Calculated properties

GGA-PBE run on NbWS₄, 2D slab (remark: doubtful: it includes the strain energy of another functional's geometry) finished: E_form = -0.93 eV atom⁻¹